Calculated properties

- freestanding Al₂O₃ thin film with (010) surfaces and 5 cation layers derived from the bulk θ structure (C2/m), hkl relative to a 11.8 Å × 2.9 Å × 5.6 Å cell, unpassivated: one-shot HSE06 on r2SCAN+rVV10 orbitals and geometries (remark: not checked against measurements) energy of the crystal that it was cut from relative to the bulk α (corundum, R-3c) phase 45.1 meV per cation